- amorphous-phase InGaZnO$_4$, Zn atom (bonded to 4 O; 3.33 Å from the defect) at an O vacancy holding one H (charge -1; as H on metal; the missing O was bonded to 2 In, 1 Ga and 1 Zn; nearest metals In at 1.6 Å, In at 2.0 Å, Zn at 2.2 Å, Ga at 3.3 Å and Ga at 3.4 Å): r2SCAN (remark: not checked against measurements; a learned potential made the glass; metals trap two of the electrons, and in HSE06 such forms are almost never as stable as charge +1; without the cell's charged background, about 0.2 eV higher per unit of positive charge; with the core hole its sign may differ) Zn 1s binding energy shift without final-state effects, relative to the Zn average in the defect-free film 0.13 eV, initial-state contribution to the Zn 1s binding energy shift, referenced to the same atom with no defect present 0.26 eV